{"formula": "a-InGaZnO₄ cooled at a rate of 3 × 10¹² K/s", "case": "O atom (bonded to 1 In and 1 Ga; to 1 In, 1 Ga and 1 Zn without the defect; 2.99 Å from the defect) at an O vacancy holding two H (charge 0; as two H on metals; the missing O was bonded to 2 In and 1 Zn; nearest metals In at 2.0 Å, In at 2.1 Å, Zn at 2.2 Å, Ga at 2.9 Å and Zn at 3.3 Å)", "xc": "LAK on r²SCAN geometries", "remark": "such values missed their lab check; a learned potential made the glass", "¹⁷O quadrupole coupling constant (C_Q) [MHz]": 4.75}
{"formula": "4H-silicon carbide", "case": "substitutional Mg on the Si site (Mg_Si), 4H polytype, charge 0, spin 1, on the quasi-cubic site of Si, about Cs symmetry, nucleus: C with 3 Si at 1.85 to 1.86 Å and 1 Mg at 2.15 Å, with the most spin", "xc": "PBEsol on HSE06 geometries", "isotropic HFCC for ¹³C [MHz]": 11.4, "dipolar part of the ¹³C hyperfine interaction, (A∥ − A_iso)/2 [MHz]": 15.7, "integrated spin magnetization in the atom's Voronoi volume [electrons]": 0.346}
{"formula": "monoclinic HfO2", "sg": "P21/c", "case": "F on O's site next to a vacancy of O, charge +1, on the O site with 4 Hf at 2.14 to 2.25 Å and the O site with 3 Hf at 2.04 to 2.14 Å, atom: O with 4 Hf at 2.12 to 2.29 Å, 2.5 Å from the defect", "xc": "PBEsol ΔSCF on r²SCAN geometries", "remark": "such values missed their lab check", "oxygen 1s core-electron binding energy minus its value at the same site in the defect-free lattice [eV]": 0.40, "O 1s XPS chemical shift vs. the mean of all oxygen sites in the defect-free crystal [eV]": 0.63}
{"formula": "Mo_W point defect in 1L Janus WSSe (2H), free-standing", "xc": "HSE06", "remark": "such sites, shapes and spins missed their lab check", "μ_spin, net, at charge 0 [μB]": 0.0, "nearest-neighbour Mo–S distance in charge state 0 [Å]": 2.41, "Q_B(Mo) at q = 0 [e]": 1.15}
{"formula": "gas-phase reaction PH2(OtBu) → PH2(OH) + Me2C=CH2", "xc": "CCSD(T)//PBE0-D3(BJ)", "remark": "not checked against measurements", "298 K reaction enthalpy [kJ mol⁻¹]": 66.1}
{"formula": "diamond cubic silicon", "sg": "Fd3̄m, No. 227", "case": "In at a substitutional site next to Ga at a substitutional site (In_Si–Ga_Si), charge -1, spin 1/2, about C3v symmetry, nucleus: Si with 3 Si at 2.34 to 2.35 Å and 1 Ga at 2.37 Å, 2.37 Å from the atom with the most spin, mean of 3 alike", "xc": "r²SCAN on HSE06 geometries", "integrated spin magnetization in the atom's Voronoi volume [electrons]": 0.025}
{"formula": "NbCp(CO)4 adsorbed on Si-terminated NbSi2(10-12)", "xc": "RPBE//rev-vdW-DF2", "remark": "the same calculation in rev-vdW-DF2 missed its lab check; some starts fell apart, so it may be short-lived", "surface binding energy of the adsorbate, E_b (negative if bound) [eV]": 0.58, "formation energy (reference phases: Nb(s), CH₄(g), H₂O(g), H₂(g)) [eV]": 14.50}
{"formula": "gaseous GaClI2⁻", "case": "doublet, anion of: chlorodiiodogallium", "xc": "ωB97X-D3(BJ)", "R_Ga–Cl [Å]": 2.245, "Ga–I interatomic distance (central atom to ligand) [Å]": 2.599, "smallest ∠(Cl–Ga–I) [degrees]": 107, "∠(Cl–Ga–I)_max [degrees]": 108, "∠I–Ga–I [degrees]": 109}
{"formula": "gas-phase dissociative electron attachment e⁻ + ZnMe2(PH3) → ZnMe(PH3)⁻ (as loosely held pieces) + CH3", "xc": "B2GP-PLYP-D3(BJ)//ωB97X-D3(BJ)", "remark": "not checked against measurements", "thermochemical threshold at 0 K [eV]": 2.25}
{"formula": "ionizing electron collision that splits a free SnS molecule to give S + Sn⁺ + 2e", "xc": "PBE0-D3(BJ)//ωB97X-D3(BJ)", "remark": "not checked against measurements", "thermochemical threshold at 0 K [eV]": 11.96}
{"formula": "an isolated pair of neutral V and Ag atoms", "case": "lowest electronic state found, head-on collision, by centre-of-mass energy", "xc": "scalar-relativistic PBE0", "remark": "not checked against measurements", "turning-point distance for a collision energy of 1000 eV [Å]": 0.601, "turning-point distance for a collision energy of 3000 eV [Å]": 0.4169}
{"formula": "H2O adsorbed on Ge(100)-(2×1), with one SH and one H on each dimer, and every SH on the same side of the row", "case": "coverage 0.78 per nm², intact", "xc": "HSE06-D3//r²SCAN+rVV10", "remark": "not checked against measurements", "adsorption energy, negative when adsorption is favourable [eV]": -0.42}